Computed values

formula, system, theory, remark, C 1s XPS binding energy referred to the vacuum level of the surface before adsorption and calibrated to a single measured peak [eV]
amorphous SiO2 surface with OH at an areal density of 4.1 nm⁻², "C atom (in C7H9O2Si; bonded to 2 C and Si) of the adsorbed product of the step O-SiPh(OMe)2* + H2O → O-SiPh(OH)(OMe)* + MeOH (earlier: SiPh(OMe)3 binds at O-H and loses OMe as MeOH), at a coverage of 0.69/nm²", HSE06 ΔSCF on r2SCAN+rVV10 geometries, "its lab check passed, but had no case like this; one small patch, and a learned potential made the glass; the surface is metastable, as it has a lower form; the product may have lower forms", 289.67